DFT results

PBE run on GaAlAsSb (P3m1), (11-20) surface, 10.6 Å film finished: ionization potential = 4.87 eV
r2SCAN+D3(BJ)-ATM run on ordered GaSe0.625S0.375 (P3m1), neutral V_Se (site 5 of 5), 48-atom cell, from the pure elements finished: formation energy E_f = 3.01 eV